When a dangling-bond center on nitrogen bonded to two silicon atoms in the interfacial region of SiO2 on Si3N4 (5.1 Å into the a-Si3N4 from interface 1) is calculated with HSE06 (remark: one site in one model; shallow levels aren't counted), the energetically favored charge state with the Fermi level at the top of the valence band of amorphous Si3N4 is 0.00 e and the q at EF = E_CBM of amorphous Si3N4 is -3 e.